Calculated properties

Q: What does CCSD(T)//ωB97X-D3(BJ) give for the gas-phase dissociative ionization e⁻ + GeMeI → GeI + CH3⁺ + 2 e⁻ (remark: not checked against measurements)?
A: The thermodynamic threshold (T = 0 K) is 12.42 eV.

Task: estimate the optB88-vdW//rev-vdW-DF2 result for NH2N adsorbed on Ir(111) (remark: the same calculation in rev-vdW-DF2 missed its lab check).
Answer: ΔE_form (ref. NH3(g) and H2(g)) 1.06 eV

Q: What does PBEsol ΔSCF on r2SCAN+rVV10 geometries give for a C atom (in C10H10ClHf; bonded to H, 2 C and Hf, and to Ru of the surface; one of 2 alike) of reacted HfCp2Cl2 (split into C10H10ClHf (on Ru) and Cl (on Ru)) on bare (0001)-oriented ruthenium surface (coverage 0.99 per nm²) (remark: its lab check passed, but had no case like this; other products may be lower)?
A: The C 1s binding energy (referenced to the Fermi level, calibrated to one measured line) is 284.66 eV.

Task: estimate the PBE0-D3(BJ)//ωB97X-D3(BJ) result for the gas-phase dissociative ionization e⁻ + Si(NEt2)(OMe)3 → Si(OMe)3 + NEt2⁺ (rearranged) + 2 e⁻ (remark: not checked against measurements).
Answer: thermodynamic threshold (T = 0 K) 9.29 eV

Q: What does ωB97X-D3(BJ) give for gaseous SiFCl⁻ (doublet, anion of: chlorofluorosilylene)?
A: The internuclear separation R(Si–F) is 1.679 Å, the internuclear separation R(Si–Cl) is 2.239 Å and the Cl–Si–F angle is 97 degrees.

Task: estimate the PBE0-D3(BJ)/SMD//B3LYP-D4 result for the aqueous cleavage of the Si-H bond of Si(OSiH3)3-H (a cluster model of silicon's native oxide) by NH3 (3 further explicit waters, etchant at 1 mol/L, an alternative to the lowest path found, associative path) (remark: this method missed its lab check).
Answer: ΔG‡(25 °C, largest rise from reactants or any earlier minimum) 130.8 kJ/mol

Q: What does transition-state theory on r2SCAN+rVV10 give for one CH4 molecule in SiO2 in non-crystalline form (at one cell's bottleneck, in a ring of 9 Si and 9 O atoms, centred 2.05 Å from the nearest atom of the undisturbed glass, closest contact H to O 1.96 Å) (remark: not checked against measurements; a learned potential made the glass; uncertain by an order of magnitude or more; a real film may be far more permeable)?
A: The log10 permeability coefficient (mol m⁻¹ s⁻¹ Pa⁻¹) for that cell at 25 °C, dilute gas is -42.7, the log10 permeability coefficient (mol m⁻¹ s⁻¹ Pa⁻¹) for that cell at 200 °C, dilute gas is -32.5, the log10 permeability coefficient (mol m⁻¹ s⁻¹ Pa⁻¹) for that cell at 400 °C, dilute gas is -27.3 and the log10 permeability coefficient (mol m⁻¹ s⁻¹ Pa⁻¹) for that cell at 900 °C, dilute gas is -21.9.

Task: estimate the PBEsol ΔSCF on r2SCAN+rVV10 geometries result for a C atom (bonded to 3 H and O; one of 4 alike) of intact adsorbed Sn(OMe)4 on α-Al2O3 (0001) (hydroxylated, bridging OH: 15.3 nm⁻²) (coverage 0.73 per nm²) (remark: its lab check passed, but had no case like this).
Answer: C 1s core ionization energy (relative to the vacuum level of the surface with no adsorbate, calibrated using one experimental peak) 290.50 eV

Q: What does r2SCAN+rVV10 give for polar orthorhombic (Pca21) HfO2 ((101) film at +3% biaxial strain, single domain, axis 1 the long one and 3 along the polarization as counted from fluorite) (remark: not checked against measurements; functionals disagree widely)?
A: The d33,f along the film normal is -2.37 pm/V.

Q: What does DFT-PBEsol give for the band of the symmetric N-H stretch of weakly hydrogen-bonded NH2 bonded to Si (7 modes per cell) at the reacting site before the step N-H* + MoCl5 → N-MoCl4* + HCl on (0001) surface of β-Si3N4 bearing 6.0 NH2 and 6.0 NH per square nanometer (1.5 nm² cell) (remark: such values missed their lab check in r2SCAN+rVV10)?
A: The harmonic vibrational frequency (intensity-weighted average) is 3367 1/cm.

Q: What does r2SCAN+rVV10 give for a suspended 3-cation-layer-thick TiO2 membrane cut parallel to the (101) plane of anatase (I41/amd) (bare) (remark: not checked against measurements)?
A: The mean bond distance from surface O to its 2 nearest-neighbor cations is 1.83 Å, the average Bader charge of surface O_2c is -1.03 e, the mean bond distance from surface O to its 3 nearest-neighbor cations is 1.97 Å and the average Bader charge of surface O_3c is -1.21 e.

Task: estimate the optB88-vdW//rev-vdW-DF2 result for SiHOH(a) → SiOH(a) + H(a) on the Si-terminated (110) face of Mo5Si3 (remark: not checked against measurements).
Answer: reaction energy for separately adsorbed reactants and products -0.24 eV

Q: What does HSE06 ΔSCF on r2SCAN geometries give for Sn on Ga's site next to a vacancy of O in InGaZnO4 in P2/m (Ga and Zn ordered in rows, charge +1, on the O site with 2 Ga at 1.88 to 2.15 Å and 2 Zn at 1.97 Å, atom: Zn with 4 O at 1.96 to 2.23 Å, 2.0 Å from the defect) (remark: such values missed their lab check, which had only other elements)?
A: The Zn 2p core-level shift relative to the perfect crystal is 0.79 eV.

Q: What does CCSD(T)//ωB97X-D3(BJ) give for ion-pair production in the gas phase (e + TaCl2Br2 → TaClBr2⁺ + Cl⁻ + e) (remark: not checked against measurements)?
A: The thermodynamic threshold (T = 0 K) is 8.19 eV.

Q: What does r2SCAN+rVV10 give for the reaction O-GaMe2* + H2O → O-GaMe(OH)* + CH4 (co-reactant's ligand exchange; following O-H* + GaMe3 → O-GaMe2* + CH4; the grafted Ga is bonded to one O and one OH of the surface) on hydroxylated β-Ga2O3 substrate, (010) face, OH site density 5.8 nm^-2 (terminal) and 5.8 nm^-2 (bridging) (1.37 nm² cell) (remark: not checked against measurements)?
A: The ΔE_ads before reaction (negative if bound) is -0.97 eV, the energy of reaction between isolated reactants and isolated products is -1.08 eV, the E_rxn at the most stable site found (separated products vs. separated reactants) is -1.77 eV, the product-complex energy relative to the separated reactants (products adsorbed, not yet desorbed) is -1.22 eV and the desorption energy of the gaseous product is 0.14 eV.

Q: What does r2SCAN+rVV10 give for the etch step F2(g) → F (on a further Si) + F (on its neighbour Ge and a further Si), with the surface's Ge-Si parted (the first reaction of F2 near the Si-Ge back bond of (*Ge)(*Si)SiF2; once the site has reacted with 1 F2; Ge in place of one of the site's Si neighbours) on (2×1) Si(100) with F on every dimer atom, one each (1.18 nm² cell) (remark: not checked against measurements)?
A: The adsorption energy of the reactant in the initial state, negative when bound is -0.18 eV and the reaction energy from the separated reactants to the product is -5.76 eV.